DFT results

Formula, Symmetry, Case, Method, Result
orthorhombic AuAg₂CuIn₁₂, "Pmm2, No. 25", under biaxial strain of -1.6% in the (100) plane, PBEsol, density of states within about 0.4 eV of the Fermi energy 0.340 states/eV per atom; average in-plane stress (σ_xx + σ_yy)/2 (tensile > 0) -1.211 GPa
cubic HfNbC₂, "Fd3̄m, No. 227", -, BLYP, density of states within about 0.4 eV of the Fermi energy 0.310 states/eV per atom